At the LDA level, a neutral Se vacancy (site 8 of 8) in ZrTiSn2Se8 in P3m1 (48-atom cell) (remark: doubtful: the moment doesn't fit the electron count, so bands are partly filled on this k-mesh) shows a calculated occupied-unoccupied gap of 0.000 eV.
According to r²SCAN+SOC, Sb_Si (site 1 of 2) in NbMoSi2C4 in P3m1 (1 out of 8) has a N(E) within ~0.4 eV of E_F of 0.454 states/eV per atom.
At the SCAN+rVV10 level, a La3BiSe2(10-10) slab in P-3m1 (3.8 Å thick layer) (remark: doubtful) shows a work function of 3.98 eV.
At the PBEsol level, Zr_Ru in rutile RuO2 (1 out of 8) shows a substitutional energy of -5.89 eV.